Crystal	System	Method	Remark	Result
interstitial hydrogen near the interface between Al₂O₃ and Si(001)	0.2 Å into the Si from interface 2, the lower (001) face of Si against Al2O3, bonded to 1 O at charge +1, bonded to 1 Si at charge -1	HSE06	one site in one model; a metastable level; this method missed its lab check	transition level above valence band of Si (0/-1) 0.01 eV; transition level below conduction band of Si (0/-1) 1.12 eV; transition level above valence band of amorphous Al2O3 (0/-1) 3.44 eV; transition level below conduction band of amorphous Al2O3 (0/-1) 2.00 eV
O interstitial in amorphous InGaZnO₄ (cooling rate 270 K/ps)	at a site where it rests at charge 0 as a peroxide ion, with O bonded to In at 2.17 Å, In at 2.23 Å, In at 2.24 Å, and O bonded to Ga at 1.90 Å, In at 2.25 Å	HISS	a learned potential made the glass; not checked against measurements, and a related check on crystals missed; a single hole may be bound too weakly; one site in one model; a lower form of another sort isn't counted	effective correlation energy U -0.80 eV
β-Si₃N₄(101̄0) (clean starting surface, Cl(ads) surface density 3.0 nm⁻²)	reaction 1/2 Cl2(g) → Cl(surface), 1.32 nm² cell	r²SCAN+rVV10	not checked against measurements; a rebuilt layer, which a real surface needn't reach	mean reaction energy (from zero up to this coverage) -3.20 eV; mean reaction energy (from 1.5 per nm² up to this coverage) -3.02 eV
gas-phase dissociative ionization e⁻ + Si(OH)(OEt)3 → Si(OEt)3⁺ + OH + 2 e⁻	-	B2GP-PLYP-D3(BJ)//ωB97X-D3(BJ)	not checked against measurements	thermochemical threshold energy at 0 K 11.54 eV
amorphous phase of In-Ga-Zn-O with 4:2:3 cation stoichiometry	O atom (bonded to 2 Ga and 2 Zn; to 1 In, 2 Ga and 1 Zn without the defect; 3.34 Å from the defect) at an O vacancy holding one H (charge -1; as H on metal; the missing O was bonded to 1 In, 1 Ga and 1 Zn; nearest metals Zn at 1.8 Å, In at 1.8 Å, In at 2.8 Å, In at 2.9 Å and Ga at 3.1 Å)	HSE06 on r²SCAN geometries	such values missed their lab check; a learned potential made the glass; metals trap two of the electrons, and in HSE06 such forms are almost never as stable as charge +1	quadrupole coupling C_Q of ¹⁷O -2.53 MHz
acid dissociation [TiO(H₃PO₄)(H₂O)₄]²⁺ ⇌ [TiO(H₂PO₄)(H₂O)₄]⁺ + H⁺ in water	ligand, in any protonation state: phosphate	ωB97M-V/C-PCM//B3LYP-D4 with no outer waters and a literature proton hydration energy	the same calculation in ωB97M-V/SMD missed its lab check	pKa at 25 °C -10.6
gaseous NiCp	name: (cyclopentadienyl)nickel	ωB97X-D3(BJ)	-	zero-point energy 2.239 eV
aluminum nitride	C_N	DD-RSH-CAM	-	distance from the C atom to its nearest neighbour, Al (charge +1) 1.98 Å; displacement of the C atom from the lattice site (charge +1) 0.09 Å; distance from the C atom to its nearest neighbour, Al (charge 0) 1.94 Å; displacement of the C atom from the lattice site (charge 0) 0.08 Å
the reaction Ru(cymene)(chd)* + O* → Ru(cyclo[CH2CHCHCHCHCH])(cymene)* + OH* on Ru(10-15)	chd: 1,3-cyclohexadiene, cymene: p-cymene	rev-vdW-DF2	this method puts whole depositions too far uphill	reaction energy (each species adsorbed separately) -0.18 eV
gas-phase dissociative electron attachment e⁻ + BH2(NMe3) → BH(NMe3) + H⁻	-	CCSD(T)//ωB97X-D3(BJ)	not checked against measurements; a ground state's spin is unsure	thermochemical threshold energy at 0 K 3.34 eV
AlH3(N(CH3)3) adsorbed on Al-terminated Al3Ti(110)	-	RPBE//rev-vdW-DF2	the same calculation in rev-vdW-DF2 missed its lab check on binding energies	harmonic free energy of adsorption at 10 Pa (200 °C) 0.72 eV; harmonic free energy of adsorption at 10 Pa (300 °C) 0.99 eV; harmonic free energy of adsorption at 10 Pa (400 °C) 1.27 eV
W(110) (clean surface)	reaction MoCl5 → MoCl4* + Cl* at a full inhibitor layer of 1-hexene (bound by BuCHCH2 → C6H11* + ½ H2; 3.4 per nm²), 1.48 nm² cell, gas at 10 Pa	transition-state theory on rev-vdW-DF2//r²SCAN+rVV10	not checked against measurements; from a constrained structure, not a true saddle; the adsorbed precursor is ionized, so this holds only at about one per cell; the inhibitors move aside, over an unknown barrier; the rate leaves out the wait in a deeper state, so may be far too fast; the top may be a constrained point on the way into the layer; with estimated vibrations	Arrhenius activation energy of the reaction from the adsorbed state (400 °C) 0.89 eV; log10 of the rate constant of the reaction from the adsorbed state in s⁻¹ (400 °C) 5.5
reaction Me-amd* + O* → CH3NC(CH3)NCH2* + OH* on Ir(111)	Me-amd: N,N'-dimethylacetamidinate	optB88-vdW//rev-vdW-DF2	not checked against measurements	reaction energy (each species adsorbed separately) 0.00 eV
N₂H₄ on Mo(110) with 10.7 preadsorbed F atoms per nm²	1.12 nm² cell	rev-vdW-DF2	this method missed its lab check on clean surfaces; the layer has a lower arrangement that the search missed	adsorption energy (negative if bound) -2.18 eV; change in adsorption energy from the clean surface (positive if weaker) -0.44 eV
aqueous conversion of [VOCl2(OH)(H2O)]⁻ (distorted trigonal bipyramidal, doublet) to [VOCl2(OH)(H2O)2]⁻ (octahedral, doublet)	balanced by liquid water	ωB97M-V/SMD//B3LYP-D4 with no outer waters	not checked against measurements	standard Gibbs energy change at 25 °C 12.4 kJ/mol
BCl3 adsorbed on amorphous SiO2 with 4.1 OH per nm²	coverage 0.69 per nm², intact	r²SCAN+rVV10	one small patch, and a learned potential made the glass; the surface is metastable, as it has a lower form	net Bader charge on the adsorbate 0.01 e; vacuum level shift on adsorption 0.62 eV
one N2 molecule on free-standing graphene with a six-atom hole (one ring) whose 6 rim atoms each carry one H	at the transition state for passing through	r²SCAN+rVV10	-	harmonic wavenumber of the guest with the sheet held still (highest mode) 2426 cm-1; harmonic wavenumber of the guest with the sheet held still (2nd highest mode) 288 cm-1; harmonic wavenumber of the guest with the sheet held still (3rd highest mode) 258 cm-1; harmonic wavenumber of the guest with the sheet held still (4th highest mode) 172 cm-1; harmonic wavenumber of the guest with the sheet held still (5th highest mode) 161 cm-1; imaginary wavenumber along the path with the sheet held still 129 cm-1
polar orthorhombic (Pca21) HfO2 with uncompensated vacancies on 1.56% of the O sites	clamped to the polar phase's (001) plane at +2% biaxial strain, in its own lowest orientation, Hf32O63 cell	LDA	not checked against measurements	shortest edge of the pseudocubic cell 4.907 Å; middle edge of the pseudocubic cell 5.076 Å; longest edge of the pseudocubic cell 5.285 Å
gas-phase dissociative electron attachment e⁻ + ReMe4 → ReMe3 + CH3⁻	-	PBE0-D3(BJ)//ωB97X-D3(BJ)	not checked against measurements	thermochemical threshold energy at 0 K 2.81 eV
the aqueous cleavage of the Si-N bond of Si(OSiH3)(NH2)2-NHSiH3 (a cluster model of silicon oxynitride) by water (helped by H3PO4)	3 further explicit waters, etchant at 1 mol/L, associative path	ωB97M-V/SMD//B3LYP-D4	this method missed its lab check	electronic energy of the reactant complex relative to the separated reactants -70.4 kJ/mol; electronic energy of the first intermediate relative to the separated reactants (adduct) -104.9 kJ/mol; electronic energy of the second transition state relative to the separated reactants (2 H transfers) -84.3 kJ/mol; electronic energy of the second intermediate relative to the separated reactants (adduct) -133.5 kJ/mol; electronic energy of the third transition state relative to the separated reactants (Si-O forms) -98.1 kJ/mol; electronic energy of the third intermediate relative to the separated reactants (adduct) -131.3 kJ/mol
CO adsorbed on TiN(111), with a full layer of NH in the places of the next N	coverage 1.08 per nm², intact	rev-vdW-DF2	not checked against measurements; an idealized termination; a bond of the surface opens	adsorption energy (negative if bound) -0.68 eV
aluminum arsenide	boron diffusing interstitially, path: the lowest for long-range travel, charge +1	HSE06	a rival form or path lies close; not checked against measurements	migration volume (positive if pressure raises the barrier) -9.9 Å³; slope of the migration barrier with tensile biaxial strain in the (001) plane (minimum over orientations) 31 meV/%; slope of the migration barrier with tensile biaxial strain in the (001) plane (maximum over orientations) 58 meV/%; slope of the migration barrier with tensile strain under uniaxial stress along [110] (minimum over orientations) 12 meV/%; slope of the migration barrier with tensile strain under uniaxial stress along [110] (maximum over orientations) 28 meV/%
gaseous Hf(MeCp)2(OMe)	name: methoxobis(methylcyclopentadienyl)hafnium	ωB97M-V without VV10//ωB97X-D3(BJ)	-	dipole moment 0.59 D
dissociation of H from adsorbed SiH₂OC(CH₃)(CHC(CH₃)(O)), leaving SiHOC(CH₃)(CHC(CH₃)(O))* with H* also adsorbed, on the Si-terminated (111) facet of CoSi₂	-	r²SCAN+rVV10//rev-vdW-DF2	not checked against measurements	reaction energy (each species adsorbed separately) -0.41 eV